Computed values

Crystal  Space group  Case  Theory  Remark  Result
Pd2In  Pnma, No. 62  single-crystalline, (110) top surface, I ∥ [1-10], specularity parameter p = 0 at all surfaces  r2SCAN + a Boltzmann size-effect model  not checked against measurements; its bulk resistivity comes from a calculation that missed its lab check  electrical resistivity as a 5 nm thin film at 295 K 35.3 uOhm cm; electrical resistivity as a 10 nm thin film at 295 K 27.3 uOhm cm; electrical resistivity as a 20 nm thin film at 295 K 22.8 uOhm cm
MoB-type tungsten monoboride  -  single-crystalline, specularity parameter p = 0, average over crystal orientations  r2SCAN + a Boltzmann size-effect model  not checked against measurements; its bulk resistivity comes from a calculation that missed its lab check  electrical resistivity as a 5 nm thin film at 295 K 25.7 uOhm cm; electrical resistivity as a 10 nm thin film at 295 K 20.3 uOhm cm; electrical resistivity as a 20 nm thin film at 295 K 17.6 uOhm cm; electrical resistivity as a 50 nm thin film at 295 K 16.0 uOhm cm